[Stillinger-Weber (force field)] wurtzite ZnTe in P63mc, no. 186, +2.4% biaxial strain in the (0001) plane, other dimensions held: strain energy Es = 12.22 meV/atom, direction-averaged in-plane stress σip (positive for tension) = 2.849 GPa
[GFN1-xTB (tight binding)] B4P3Sb in Amm2, no. 38, +1.5% uniaxial strain along [001], other dimensions held: strain energy Es = 2.440 meV/atom, stress along the uniaxial loading direction (positive for tension) = 3.955 GPa
[MACE-MPA-0+D3(BJ) (machine-learned potential)] Ba2HfZrO6 in Fm-3m, -2% biaxial strain in the (001) plane: strain energy Es = 13.86 meV/atom, direction-averaged in-plane stress σip (positive for tension) = -7.789 GPa
[PBEsol] ordered Ge0.5Si0.5O2 in Cmmm, no. 65, +2% biaxial strain in the (001) plane, other dimensions held: strain energy Es = 10.15 meV/atom, direction-averaged in-plane stress σip (positive for tension) = 9.403 GPa
[HSE06] HfPtPdCu in I-4m2, no. 119, +2.4% biaxial strain in the (001) plane (remark: doubtful): strain energy Es = 10.61 meV/atom
[r2SCAN] LiScC in F-43m, no. 216, +2% uniaxial strain along [111], other dimensions held: strain energy Es = 2.315 meV/atom, stress along the uniaxial loading direction (positive for tension) = 3.248 GPa
[rev-vdW-DF2] PtSSe in C2/m, no. 12, +2.4% biaxial strain in the (100) plane, other dimensions held: strain energy Es = 14.71 meV/atom, direction-averaged in-plane stress σip (positive for tension) = 4.356 GPa
[PBEsol] löllingite-type RuAs2, +3% uniaxial strain along [001], other dimensions held: strain energy Es = 11.72 meV/atom, stress along the uniaxial loading direction (positive for tension) = 7.398 GPa
[r2SCAN+D3(BJ)-ATM] SrCdBiF in P4/nmm, no. 129, +1% uniaxial strain along [110]: strain energy Es = 0.330 meV/atom, stress along the uniaxial loading direction (positive for tension) = 0.436 GPa
[PET-OMAD-S (machine-learned potential)] Pb7Sn3 in C2/m, +1% biaxial strain in the (001) plane: strain energy Es = 0.697 meV/atom, direction-averaged in-plane stress σip (positive for tension) = 0.373 GPa
[LDA] GaBP2 in P-4m2, no. 115, -1.2% biaxial strain in the (110) plane: strain energy Es = 3.307 meV/atom, direction-averaged in-plane stress σip (positive for tension) = -2.952 GPa
[PBEsol] InGa3AsBi3 in Amm2, no. 38, +1% biaxial strain in the (001) plane: strain energy Es = 1.131 meV/atom, direction-averaged in-plane stress σip (positive for tension) = 0.537 GPa
[EAM (force field)] AuAg3 in I4/mmm, -3% biaxial strain in the (001) plane: strain energy Es = 10.77 meV/atom, direction-averaged in-plane stress σip (positive for tension) = -3.727 GPa
[PBEsol] BaZnO2 in P3121, no. 152, -2% uniaxial strain along [1-100]: strain energy Es = 1.789 meV/atom, stress along the uniaxial loading direction (positive for tension) = -1.733 GPa
[r2SCAN] MgTe in F-43m, no. 216, -1.2% uniaxial strain along [001]: strain energy Es = 0.320 meV/atom, stress along the uniaxial loading direction (positive for tension) = -0.256 GPa
[Stillinger-Weber (force field)] Zn6S5Te in Cm, no. 8, +1% uniaxial strain along [010]: strain energy Es = 0.815 meV/atom, stress along the uniaxial loading direction (positive for tension) = 1.220 GPa
[r2SCAN] MgCdSTe in P3m1, +1% uniaxial strain along [0001]: strain energy Es = 0.535 meV/atom, stress along the uniaxial loading direction (positive for tension) = 0.594 GPa
[PET-OMat-S (machine-learned potential)] ordered Si0.5Ge0.5 in Pmma, no. 51, +1.5% biaxial strain in the (010) plane: strain energy Es = 5.075 meV/atom, direction-averaged in-plane stress σip (positive for tension) = 2.420 GPa
[LDA] rhombohedral Sb in R-3m, +1% biaxial strain in the (11-20) plane, other dimensions held: strain energy Es = 1.849 meV/atom, direction-averaged in-plane stress σip (positive for tension) = 0.982 GPa
[PBEsol] MgGeN2 in R-3m, +0.5% uniaxial strain along [11-20]: strain energy Es = 0.266 meV/atom, stress along the uniaxial loading direction (positive for tension) = 1.936 GPa
[r2SCAN] YRu2GeSi in I4mm, no. 107, +3% biaxial strain in the (001) plane: strain energy Es = 27.88 meV/atom, direction-averaged in-plane stress σip (positive for tension) = 8.513 GPa
[r2SCAN+rVV10] HRhS2 in Pmn21, no. 31, +2% biaxial strain in the (010) plane: strain energy Es = 6.841 meV/atom, direction-averaged in-plane stress σip (positive for tension) = 3.482 GPa
[PBEsol] RbK2LaBr6 in R3, no. 146, +0.5% biaxial strain in the (0001) plane: strain energy Es = 0.118 meV/atom, direction-averaged in-plane stress σip (positive for tension) = 0.093 GPa
[r2SCAN] YScAlN3 in P3m1, no. 156, +1.6% uniaxial strain along [1-100]: strain energy Es = 2.240 meV/atom, stress along the uniaxial loading direction (positive for tension) = 3.987 GPa
[PET-OMat-S (machine-learned potential)] wurtzite ZnS in P63mc, +1.5% shear strain between [0001] and [1-100]: strain energy Es = 0.422 meV/atom, σ_shear = 0.449 GPa
[LDA] MgCd4Te5 in R3m, +0.75% uniaxial strain along [1-100]: strain energy Es = 0.342 meV/atom, stress along the uniaxial loading direction (positive for tension) = 0.306 GPa
[PBEsol] NaLiAg2HfS4 in P-42m, no. 111, +2% biaxial strain in the (001) plane, other dimensions held: strain energy Es = 5.135 meV/atom, direction-averaged in-plane stress σip (positive for tension) = 1.631 GPa
[PBEsol] wurtzite ZnO in P63mc, no. 186, +3% shear strain between [1-100] and [11-20]: strain energy Es = 1.299 meV/atom, σ_shear = 1.180 GPa
[PET-OMat-S (machine-learned potential)] NaYO2 in P63/mmc, -1% uniaxial strain along [11-20]: strain energy Es = 0.875 meV/atom, stress along the uniaxial loading direction (positive for tension) = -1.945 GPa
[PBEsol] Rb2PtSe2 in Immm, no. 71, +1.2% biaxial strain in the (100) plane: strain energy Es = 1.388 meV/atom, direction-averaged in-plane stress σip (positive for tension) = 0.635 GPa
[vdW-DF3-opt2] Ca2AuO2Br in R-3m, no. 166, -4.5% biaxial strain in the (0001) plane, other dimensions held: strain energy Es = 41.65 meV/atom, direction-averaged in-plane stress σip (positive for tension) = -8.211 GPa
[rVV10] TiAs2S6 in R3, no. 146, -1.5% biaxial strain in the (0001) plane: strain energy Es = 2.557 meV/atom, direction-averaged in-plane stress σip (positive for tension) = -1.149 GPa